{"formula": "baddeleyite-type hafnium oxide", "case": "W replacing Hf next to Y replacing Hf, charge -1, spin 1, about C1 symmetry, nucleus: Hf with 7 O at 2.04 to 2.24 Å, 3.4 Å from the atom with the most spin", "xc": "r²SCAN on HSE06 geometries", "remark": "hardly checked against measurements for such a metal; the isotropic part lacks core polarization", "A_iso(¹⁷⁷Hf) [MHz]": 8.17, "¹⁷⁷Hf dipolar HFC A_dip (A∥ = A_iso + 2A_dip) [MHz]": 0.23}
{"formula": "hafnium silicate", "sg": "I41/amd", "case": "antisite Si on the Hf sublattice next to antisite Si on the Hf sublattice, charge +1, spin 1/2, about C1 symmetry, nucleus: Hf with 8 O at 2.07 to 2.30 Å, 4.23 Å from the atom with the most spin", "xc": "hybrid DFT (HSE06)", "remark": "the isotropic part lacks core polarization", "A_iso(¹⁷⁷Hf) [MHz]": -1.27, "¹⁷⁷Hf dipolar HFC A_dip (A∥ = A_iso + 2A_dip) [MHz]": 0.13}
{"formula": "ordered Hf0.5Zr0.5O2", "sg": "Pc", "case": "Al replacing Zr next to Al replacing Zr, polar orthorhombic phase, Hf and Zr in alternate (001) planes, charge -1, spin 1/2, about C1 symmetry, nucleus: Hf with 7 O at 2.06 to 2.33 Å, 3.48 Å from the atom with the most spin", "xc": "r²SCAN on HSE06 geometries", "remark": "this charge is never the stable one; the isotropic part lacks core polarization", "A_iso(¹⁷⁷Hf) [MHz]": -5.50, "¹⁷⁷Hf dipolar HFC A_dip (A∥ = A_iso + 2A_dip) [MHz]": 0.29}